First-principles data

Q: What does DD-PBE0 on HSE06 geometries give for a H(i) center in monoclinic zirconia (charge 0, spin 1/2, about C1 symmetry, nucleus: Zr with 7 O at 2.08 to 2.26 Å, 3.24 Å from the atom with the most spin) (remark: not checked against measurements; this charge is never the stable one)?
A: The e²qQ/h (⁹¹Zr) is -14.4 MHz.